[r2SCAN-L] MgScAu₂ (Fm3̄m, cubic), (110) facet, 14.0 Å thick film (remark: doubtful: it includes the strain energy of another functional's geometry): γ_surf = 1.05 J/m2
[GGA-PBEsol] Y₂InGaAl₃N₇ (Cm, monoclinic): average electron effective mass = 0.26 m_0
[SG4] Pb8Te, (001) film, about 10 Å thick: electronic density of states near the Fermi level (within about 0.2 eV) = 0.513 states/eV per atom
[r²SCAN] Pb₆S₅Se (Pmmm, orthorhombic), substitutional antimony impurity at the sulfur site (site 3 of 3), 1 out of 10: substitution energy = 2.20 eV
[HSE] B2 RhIn, substitutional cadmium impurity at the rhodium site, 1 out of 16: substitution energy = 2.63 eV
[r2SCAN+SOC] Nb₄AlC₃ (P6₃/mmc, hexagonal): electronic density of states near the Fermi level (within about 0.4 eV) = 0.312 states/eV per atom
[optB88-vdW] CuSn2Sb3 (Cc): electronic density of states near the Fermi level (within about 0.4 eV) = 0.194 states/eV per atom
[BEEF-vdW] Ti₈Sn (I4/mmm, tetragonal), neutral carbon in an interstitial position, 27-atom supercell: electronic density of states near the Fermi level (within about 0.4 eV) = 1.256 states/eV per atom
[GGA-PBEsol] La2Pt8P (Cm), neutral Pt-on-La antisite, 33-atom cell: electronic density of states near the Fermi level (within about 0.4 eV) = 0.504 states/eV per atom
[r²SCAN] Cu2O (Cmcm), (100) surface, 5.5 Å film: γ_surf = 1.06 J/m2
[HISS] Ni₈AgCu₃Sn₄ (P4/mmm, tetragonal): electronic density of states near the Fermi level (within about 0.4 eV) = 0.322 states/eV per atom
[GGA-PBEsol] MoGeSi (Fmm2, orthorhombic): electronic density of states near the Fermi level (within about 0.4 eV) = 0.179 states/eV per atom